Calculated properties

Q: What does r2SCAN+U give for orthorhombic AgMnO₂ (space group Cmcm, no. 63) (remark: without LO-TO splitting)?
A: The highest zone-center phonon frequency is 673 cm-1.

Q: What does r2SCAN+rVV10 give for orthorhombic BaYAgSe₃ (space group Cmcm, no. 63) (remark: without LO-TO splitting)?
A: The highest zone-center phonon frequency is 196 cm-1.

Q: What does r2SCAN give for orthorhombic La₃AlO₆ (space group Cmc2₁, no. 36) (remark: without LO-TO splitting)?
A: The highest zone-center phonon frequency is 717 cm-1.

Task: estimate the r2SCAN+U result for orthorhombic NaFePO₄ (space group Pnma, no. 62) (remark: without LO-TO splitting).
Answer: highest zone-center phonon frequency 1122 cm-1

Task: estimate the r2SCAN result for monoclinic Ba₂Zn₃F₁₀ (space group C2/m, no. 12) (remark: has imaginary modes; without LO-TO splitting).
Answer: highest zone-center phonon frequency 499 cm-1

Task: estimate the r2SCAN+rVV10 result for orthorhombic Cs₂P₂S₆ (space group Immm, no. 71) (remark: without LO-TO splitting).
Answer: highest zone-center phonon frequency 663 cm-1

Task: estimate the r2SCAN+rVV10 result for triclinic PdTi₂S₆ (space group P1̄, no. 2) (remark: without LO-TO splitting).
Answer: highest zone-center phonon frequency 477 cm-1

Q: What does r2SCAN give for monoclinic Ca₂Pt₂Ga (space group C2/c, no. 15) (remark: without LO-TO splitting)?
A: The highest zone-center phonon frequency is 236 cm-1.

Task: estimate the r2SCAN result for monoclinic Ag₂Mn₂GeS₆ (space group C2/m, no. 12) (remark: without LO-TO splitting).
Answer: highest zone-center phonon frequency 349 cm-1

Task: estimate the r2SCAN result for orthorhombic ordered Cd₀.₅Zn₀.₅O (space group Cmc2₁, no. 36) (remark: without LO-TO splitting).
Answer: highest zone-center phonon frequency 543 cm-1

Task: estimate the r2SCAN result for orthorhombic ordered Mg₂.₅Zn₀.₅N₂ (space group Pmmn, no. 59) (remark: without LO-TO splitting).
Answer: highest zone-center phonon frequency 626 cm-1

Task: estimate the r2SCAN result for rhombohedral NiTi₃S₆ (space group R3̄, no. 148) (remark: without LO-TO splitting).
Answer: highest zone-center phonon frequency 386 cm-1

Q: What does r2SCAN give for tetragonal Sc₃MgRu₂ (space group P4/mmm, no. 123) (remark: without LO-TO splitting)?
A: The highest zone-center phonon frequency is 315 cm-1.

Q: What does r2SCAN+rVV10 give for monoclinic Gd(NO₃)(OH)₂ (space group P2₁, no. 4) (remark: without LO-TO splitting)?
A: The highest zone-center phonon frequency is 3719 cm-1.

Q: What does r2SCAN give for monoclinic Zn₂Pt₃O₈ (space group C2/m, no. 12) (remark: without LO-TO splitting)?
A: The highest zone-center phonon frequency is 682 cm-1.

Task: estimate the r2SCAN result for tetragonal SrZnSbF (space group P4/nmm, no. 129) (remark: without LO-TO splitting).
Answer: highest zone-center phonon frequency 263 cm-1